Calculated properties

Y2ScC2 (space group P-3m1) by r2SCAN+D4 → shear modulus 28 GPa, Young's modulus 73 GPa
PaAuSn (space group P63/mmc) by PBEsol → volume 21.8 Å³/atom
Ra3SnO (space group Pm-3m), temperature: 300, bands: hse06, doping: 20 by Boltzmann transport at a constant relaxation time (r2SCAN's bands fitted to HSE06's, with spin-orbit coupling) → Seebeck coefficient with 10²⁰ electrons per cm³ at 300 K from the bands alone -49 μV/K, conductivity mass with 10²⁰ electrons per cm³ at 300 K 0.22 mₑ, complexity factor with 10²⁰ electrons per cm³ at 300 K 2.1, peak power factor with electrons at 300 K for 10 fs 9.5 μW/(cm K²), peak power factor with electrons at 300 K for 10 fs along the best axis 9.5 μW/(cm K²), ratio of the best axis's peak power factor with electrons at 300 K to the worst axis's at that doping 1.0
CsAlS2 (space group C2/c) by r2SCAN → formation energy -1.54 eV/atom